Simulation summary

formula, space group, case, theory, remark, result
TiNi₂ZnAl₄, I4/mmm, "point defect Zr_Ti, 1 out of 4", GGA-PBEsol, doubtful: it relaxed to a cell whose proportions differ from the given one's by over 8%, substitution energy -0.25 eV
SrHSBr (112̄0) surface, P6₃mc, t_film = 4.7 Å, HSE12s, -, theoretical band gap 4.82 eV
BaLa₂SnO₆ (001) surface, P2₁/c, t_film = 4.4 Å, HISS, -, theoretical band gap 3.55 eV
full-Heusler LiRhGa₂, -, "point defect Ir_Rh, 1 out of 8", PET-OMat-S (machine-learned potential), -, substitution energy 0.16 eV
Ca₃Ag₂ (100) surface, P4/mbm, t_film = 8.0 Å, PET-OMAD-S (machine-learned potential), -, surface energy 0.64 J/m²
CaAuAl₄Ge₂, R3̄m, "point defect Pb_Al (next to 1 Au and 3 Ge), 1 out of 16", GGA-PBEsol, -, substitution energy 1.24 eV
Ta₂AlC MAX phase, -, "neutral point defect Hᵢ, pure-element reservoirs, 32-atom supercell", revTPSS, doubtful: it includes the strain energy of another functional's geometry, formation energy 0.45 eV
InGaSSe2, R3m, "sheet, 1 layer", r2SCAN+rVV10, -, theoretical band gap 0.89 eV
MoNi2Cu, P4/mmm, "(110) surface, 5.5 Å film", HSE, doubtful, density of states within about 0.2 eV of the Fermi level 0.411 states/eV per atom
CaCoPdGe₂, I4̄m2, -, PET-OMat-S (machine-learned potential), -, formation energy -0.54 eV per atom
NbS₂, R3m, "sheet, 1-layer-thick film", TM, -, density of states within about 0.2 eV of the Fermi level 0.635 states/eV per atom
In₂Al₂N₃P, P3m1, -, r2SCAN+SOC, -, density of states within about 0.2 eV of the Fermi level 0.133 states/eV per atom
Pd₂Te₂SeS, -, "point defect B_Se in a sheet, 1 out of 4", r2SCAN+D3(BJ), -, lattice constant a 3.771 Å; height between the outermost atoms 7.964 Å; mean distance from the doped site to its 3 nearest neighbours 2.121 Å; change in area per atom -2.607 %
V₃Ga₂ (100) surface, P4/mbm, t_film = 9.8 Å, r2SCAN+SOC, doubtful: it includes the strain energy of another functional's geometry, surface energy 2.58 J/m²
FrRb₂Ag₃As₂, R3̄m, "neutral point defect V_Rb, pure-element reservoirs, 32-atom supercell", PET-MAD-S 1.6 (machine-learned potential), -, formation energy 1.38 eV
V2FeIr9, P4/mmm, "neutral Ir vacancy (site 2 of 4), 48-atom cell", GGA-PBEsol, not the ground state, density of states within about 0.4 eV of the Fermi level 0.821 states/eV per atom; spin polarisation near the Fermi level 2.97 %; largest spin moment on one atom 2.761 μB
Mg₅TiIr₆, Immm, -, r²SCAN, -, lattice constant a 4.355 Å; lattice constant b 6.202 Å; lattice constant c 13.05 Å; density 12.46 g/cm³; mean distance to the nearest neighbour 2.645 Å; shortest distance between two atoms 2.621 Å
FeIr₂Ni₈ (110) surface, C2/m, t_film = 3.4 Å, HISS, doubtful: it includes the strain energy of another functional's geometry, surface energy 1.86 J/m²
Hf4Pt4AlInSb2, I-4, -, N12, -, hole mass (harmonic mean over directions) 0.516 m_e; energy of mixing from Hf2Pt2InSb and Hf2Pt2AlSb in the I-42d structure -0.133 meV/atom
InCoSb, F4̄3m, -, LDA, -, density of states within about 0.4 eV of the Fermi level 0.779 states/eV per atom
MnFeAl₂, -, "(110) film, ca. 8 Å thick, outermost aluminum exchanged for indium", vdW-DF-C09, -, work function 4.01 eV
Y₆Rh₅Ga (001) surface, Immm, t_film = 14.5 Å, GGA-PBEsol, -, theoretical band gap 0.00 eV
V₂Co₂Zn, P4/mbm, -, GGA-PBEsol, -, lattice constant a 6.725 Å; lattice constant c 2.650 Å; density 7.903 g/cm³; mean distance to the nearest neighbour 2.405 Å; shortest distance between two atoms 2.346 Å
Cs2Tl3I4Br, C2/m, -, optB88-vdW, doubtful: it includes the strain energy of another functional's geometry, energy of mixing from Cs2Tl3I5 and Cs2Tl3Br5 in the C2/m structure -1.635 meV/atom
ZrPdIn2, P4/mmm, "(110) surface, 4.5 Å film", HISS, -, density of states within about 0.2 eV of the Fermi level 0.728 states/eV per atom
Sn₃Ge₂Se₁₀, C2/m, "sheet, 1-layer-thick film", HSE06+D3(BJ), -, theoretical smallest direct gap 0.928 eV
VMoMnFeAl, R3m, "neutral vanadium antisite on the Al site, pure-element reservoirs, 35-atom supercell", LDA, doubtful: it includes the strain energy of another functional's geometry, formation energy 1.10 eV
SiGe3O8, Cc, -, rigid-ion Morse (force field), -, energy of mixing from SiO2 and GeO2 in the C2/c structure 7.122 meV/atom
HfMnIrRh, F-43m, "neutral Mn-on-Rh antisite, 32-atom cell", GGA-PBEsol, -, density of states within about 0.4 eV of the Fermi level 0.515 states/eV per atom; spin polarisation near the Fermi level 26.95 %; net spin moment of the cell 38.17 μB; largest spin moment on one atom 3.857 μB
CdZn₄Te₅ (010) surface, Cm, t_film = 4.3 Å, sX-LDA, -, electron affinity 3.26 eV
Ta₂W₄Mo, Cm, -, EAM (force field), without LO-TO splitting, highest zone-center phonon 231 cm⁻¹
Ti2WMoTe8, Pmm2, "Cr substituting for Mo, 1 in 4", PET-OMat-S (machine-learned potential), doubtful: it includes the strain energy of another functional's geometry, substitution energy 0.13 eV